Crystal, Symmetry, System, Method, Result
ordered Ga₀.₁₂₅Al₀.₈₇₅N, Cm, "B-for-Al substitution (BAl), chemically ordered alloy, 4b site, 4 N neighbors, mean bond length 1.89 Å", HSE, "minimum B–N interatomic distance in charge state +2 1.58 Å; B off-site displacement, q = +2 0.19 Å; minimum B–N interatomic distance in charge state 0 1.65 Å; B off-site displacement, q = 0 0.03 Å"
beta-silicon nitride, -, B at an interstitial site (Bᵢ), r²SCAN, minimum B–N interatomic distance in charge state +3 1.44 Å; minimum B–N interatomic distance in charge state -3 1.64 Å